First-principles data

reaction Ir(C2H4)2Cp(g) + 5/6 chd(g) → Ir(s) + 25/18 C6H6(g) + 17/6 C2H4(g), chd: 1,3-cyclohexadiene
functional: ωB97M(2) with measured sublimation enthalpies
remark: the same calculation in ωB97M-V missed its lab check
reaction enthalpy at 298 K: 0.21 eV